| Crystal | Symmetry | Case | Method | Result | experiment |
|---|---|---|---|---|---|
| Co2RbF6 | P4_2/mmc | - | r2SCAN+U | formation energy per atom -2.42 eV per atom | - |
| CuCoTe4 | P21/c | - | r2SCAN+rVV10 | first-step gravimetric O2 capacity 3.4 % | - |
| TaRb2OF5 | I4 | - | r2SCAN+rVV10 | net spin moment 0.00 μ_B/atom | - |
| rock-salt LaP | Fm-3m | - | PBE | mass per unit volume 5.09 g/cm³; decomposition energy ΔE_d (compound minus competing phases) -305 meV per atom; cohesive energy 5.45 eV per atom; density of states at the Fermi energy 0.05 per eV per atom | density = 5.22 g/cm³, cohesive energy = 1050 kJ/mol (heats of formation) |
| FeYLiH6 | F-43m | - | PBE | mass per unit volume 3.58 g/cm³; decomposition energy ΔE_d (compound minus competing phases) -114 meV per atom; cohesive energy 3.20 eV per atom | - |
| K2FeC2O6 | C2/m | - | r2SCAN+U | maximum atomic magnetic moment μ_max 3.51 Bohr magnetons; magnetization 0.00 T; energy change from FM to the most stable non-FM ordering -9 meV per magnetic atom | - |
| ZnSr2N2 | I4/mmm | - | HSE06 | formation energy per atom -0.53 eV per atom | - |
| HoCaNaH6 | P-6 | - | r2SCAN | V/N 11.1 Å^3/atom | - |
| BiAc3Te6 | R-3c | - | r2SCAN+D4 | net spin moment 0.00 μ_B/atom | - |
| InNiF6 | C2 | element: Li | the filling of voids (a learned potential's choice of filling) | lithium atoms accommodated per host formula unit 1 | - |
| europium telluride | P6_3/mmc | - | r2SCAN+U, with Eu²⁺ and U = 5 eV | r2SCAN+U energy of the lowest unoccupied 4f state 9.3 eV; position of the highest occupied 4f level (r2SCAN+U) -1.1 eV | - |
| CoCuRbS2 | I-4m2 | - | r2SCAN | V/N 20.6 Å^3/atom | - |